cubic ordered AlSb₀.₇₅As₀.₂₅ (P-43m), chromium in an interstitial position (Crᵢ), alloy with an ordered atomic arrangement; DFT-HSE06; distance between Cr and its nearest neighbor Al in the +2 charge state: 2.83 Å; distance between Cr and its nearest neighbor Al in the +1 charge state: 2.80 Å